Computed values

compound	space group	method	remark	electron effective mass [m_0]
NaMoAl2F6	Fm-3m, #225	DFT (PBEsol)	-	0.46
Na2BaSnCl6	R3	r²SCAN+rVV10	-	1.04
RbRhTe2	P-3m1, #164	r2SCAN meta-GGA	-	0.28
PbMg4Te3Se2	C2/m	DFT (PBEsol)	doubtful	0.38
Sn2Pb2STe2Se	Pm, #6	rVV10	-	0.20
BaCu2HfSe4	I222, #23	r2SCAN meta-GGA	-	0.55
Y4O4I3Br	Cm, #8	r²SCAN+D3(BJ)	-	1.21
Sn2AlNbO6	Pmm2, #25	DFT (PBEsol)	doubtful: it relaxed to a cell whose proportions differ from the given one's by over 8%	0.91